Calculated properties

According to r2SCAN+rVV10, the reaction Ni* + 2 Cl* + 2 HI(g) → Ni vacancy + NiI2(g) + 2 HCl(g) at a top Ni atom (originally bonded to 5 Cl) on NiCl2(10-14) facet (1.44 nm² slab cell) (remark: this method missed its lab check on which materials etch) has an overall reaction energy, normalised to the number of atoms removed of 2.92 eV.
At the RPBE//r2SCAN+rVV10 level, the reaction Al* + 3 F* + 2 HI(g) → AlFI2(g) + 2 HF(g) at the added Al atom (originally bonded to 5 F) on α-AlF3(01-12) plus one AlF3 unit (1.92 nm² slab cell) (remark: r2SCAN+rVV10 missed its lab check on which materials etch) shows an overall reaction energy, normalised to the number of atoms removed of 2.37 eV.
At the RPBE//r2SCAN+rVV10 level, the reaction Al* + 3 F* + 2 Hhfac(g) → Al vacancy + AlF(hfac)2(g) + 2 HF(g) at a top Al atom (originally bonded to 3 O and 3 F) on (0001) surface of fluorinated α-Al2O3, 15.3 F atoms/nm² (1.37 nm² slab cell) (remark: r2SCAN+rVV10 missed its lab check on which materials etch) shows an overall reaction energy, normalised to the number of atoms removed of 1.99 eV.
At the ωB97M-V//r2SCAN+rVV10 level, the reaction Zr* + 4 F* + 4 CH4(g) → Zr(CH3)4(g) + 4 HF(g) at the added Zr atom (originally bonded to 6 F) on β-ZrF4(100) slab with one ZrF4 unit added (1.54 nm² slab cell) (remark: r2SCAN+rVV10 missed its lab check on which materials etch) shows an overall reaction energy, normalised to the number of atoms removed of 11.88 eV.